Calculated properties

Crystal & Symmetry & Case & Functional & Remark & Result & measured \\
\hline
ZnO & Pbca, #61 & (001)-oriented surface, 8.4-Å-thick slab & optB88-vdW & - & VBM depth below vacuum 6.07 eV & ZnO (P63mc): ionisation energy = 7.92 eV \\
MnAuO3 & P21/m, #11 & (100)-oriented surface, 17.8-Å-thick slab & DFT-HSE06 & not the ground state & VBM depth below vacuum 5.83 eV & - \\
Ta3Mo & P21/m, #11 & (010)-oriented surface, 4.6-Å-thick slab & DFT-HSE06 & - & computed band gap Eg 0.00 eV & - \\
Zr6AlAs2 & P-62m, #189 & - & DFT-PBEsol & - & formation energy from the elements -0.77 eV/atom & - \\